Computed values

[r2SCAN] monoclinic SiC (Cm), neutral vacant C site (next to 3 C), 30-atom cell: mean radial shift ⟨Δr⟩ of the defect's first neighbours (negative if inward) = 0.368 Å, max. displacement of host atoms = 0.433 Å